Computed values

DFT (r2SCAN) gives monoclinic BaAu2(SO4)4 (space group C2/m) a C11 of 20.7 GPa, a C12 of 9.1 GPa, a C13 of 10.0 GPa, a C22 of 92.6 GPa, a C23 of 22.9 GPa and a C33 of 37.7 GPa. DFT (r2SCAN) predicts that monoclinic Fe3RhAs4 (space group Pm) has a C44 of 66.7 GPa, a C55 of 92.7 GPa, a C66 of 95.5 GPa, a C15 of -2.3 GPa, a C25 of -6.2 GPa and a C35 of -0.5 GPa. DFT (r2SCAN) gives orthorhombic TiCoRhIr (space group Pmmm) a C11 of 344 GPa, a C12 of 201 GPa, a C13 of 198 GPa, a C22 of 359 GPa, a C23 of 159 GPa and a C33 of 320 GPa. DFT (r2SCAN) predicts that K4V2O3(SO4)4 (space group P-1) has a C44 of 10.6 GPa, a C55 of 12.4 GPa, a C66 of 9.6 GPa, a C14 of 0.4 GPa, a C15 of 2.2 GPa and a C16 of 1.2 GPa.